DFT (r2SCAN) run on B1 LaP, -0.75% uniaxial strain parallel to [001] finished: density = 5.068 g/cm³, mean distance to the nearest neighbour = 3.013 Å, shortest distance from P to its first shell of neighbours = 3.013 Å, longest distance from P to its first shell of neighbours = 3.039 Å, mean transverse strain = 0.115 %; vs expt.: unstrained LaP (cubic, Fm-3m): density 5.18 g/cm³
DFT (PBE) run on NbSiAs (P4/nmm) finished: density of states within about 0.2 eV of the Fermi level = 0.211 states/eV per atom